Computed values

crystal & space group & theory & result \\
\hline
TlYP2Se6 & P21 & DFT-r2SCAN & ΔE$_f$ -0.77 eV per atom \\
strontium tin oxide SrSn$_3$O$_4$ & No. 190 & DFT-HSE06 & calculated smallest direct band-gap energy E$_g$,dir 2.35 eV \\